At the r2SCAN on HSE06 geometries level, Si-site Mn in β-silicon nitride (charge 0, spin 3/2, about Cs symmetry, nucleus: Si with 4 N at 1.73 to 1.75 Å, 3.1 Å from the atom with the most spin, mean of 2 alike) shows a net spin on the atom (in its Voronoi cell) of 0.010 electrons.
According to PBEsol on HSE06 geometries, O-site C in hafnium oxide in Pca2₁, #29 (charge +1, spin 1/2, on the O site with 4 Hf at a mean 2.18 Å, about C1 symmetry, nucleus: Hf with 6 O at 2.02 to 2.35 Å and 1 C at 2.51 Å, 2.51 Å from the atom with the most spin) (remark: the electron may be partly the host's own) has a net spin on the atom (in its Voronoi cell) of 0.039 electrons.